1. InGaZnO4 [P2/m], vacancy of Ga, Ga and Zn ordered in rows, charge 0, spin 1/2, about C1 symmetry: PBEsol on HSE06 geometries (remark: the state is in doubt) N↑ − N↓ summed over all Ga atoms 0.00 electrons, N↑ − N↓ summed over all In atoms 0.01 electrons, N↑ − N↓ summed over all O atoms 0.96 electrons, N↑ − N↓ summed over all Zn atoms 0.03 electrons
2. wurtzite GaN [P63mc, No. 186], hydrogen in an interstitial position complexed with a gallium monovacancy, charge state +1, total spin 3/2, point group approx. Cs: r²SCAN on HSE06 geometries (remark: a state with opposed spins is lower; the ground state is unsure) N↑ − N↓ summed over all Ga atoms -0.05 electrons, N↑ − N↓ summed over all H atoms 0.03 electrons, N↑ − N↓ summed over all N atoms 3.01 electrons
3. diamond cubic Si, lattice vacancy complexed with a gallium substitutional, defect charge -1, total spin 1, approximate point group C3v: DD-PBE0 on HSE06 geometries N↑ − N↓ summed over all Ga atoms 0.00 electrons, N↑ − N↓ summed over all Si atoms 2.00 electrons
4. monoclinic Ga2O3, sodium at the gallium position, S = 1/2 center of charge -1 and roughly C1 symmetry, on the Ga site coordinated by 6 O at 2.00 Å on average: r²SCAN on HSE06 geometries N↑ − N↓ summed over all Ga atoms -0.02 electrons, N↑ − N↓ summed over all Na atoms 0.00 electrons, N↑ − N↓ summed over all O atoms 1.02 electrons